Computed values

crystal & space group & system & functional & remark & formation energy per atom [eV/atom] & experiment \\
\hline
In2SeS & P-3m1 & - & r²SCAN+D4 & doubtful: it includes the strain energy of another functional's geometry & -0.70 & - \\
Cd2GeSiO6 & #146 & - & MACE-MPA-0 (machine-learned potential) & - & -1.85 & - \\
2H-SiC & P63mc & - & PBEsol & doubtful: it includes the strain energy of another functional's geometry & -0.27 & SiC (β, cubic, F-43m): formation enthalpy -65.3 kJ/mol (298 K) \\
RuZrSrBaO6 & #47 & - & MACE-MPA-0 (machine-learned potential) & - & -2.63 & - \\
SrAs & #189 & - & PBEsol & - & -1.07 & - \\
half-Heusler SnAuSc & - & - & PBEsol & - & -0.83 & - \\
MoW3TeSe7 & #6 & - & r2SCAN & doubtful: it includes the strain energy of another functional's geometry & -0.49 & - \\
ordered Hf0.75Zr0.25N & #221 & - & LDA & - & -2.19 & - \\
Ta3SiC4 & P-43m & - & BLYP & doubtful: it includes the strain energy of another functional's geometry & -0.05 & - \\
Sb6Te5Se & #156 & - & PBE+D3(BJ) & - & -0.13 & - \\
GeSiCSn & #156 & - & PBE & - & 0.41 & - \\
NbTaCS & #44 & - & PBEsol & - & -0.75 & - \\
rock-salt NbC & #225 & - & PBEsol & - & -0.64 & formation enthalpy -140.7 kJ/mol (298 K) \\
Ga2In6P6AsSb & #8 & - & PBE+D3 & doubtful: it includes the strain energy of another functional's geometry & -0.26 & - \\
In4Te2SeS & - & two-dimensional crystal & PET-OMAD-S (machine-learned potential) & - & -0.37 & - \\
CuK5Sb2 & #166 & - & PBEsol & - & -0.35 & - \\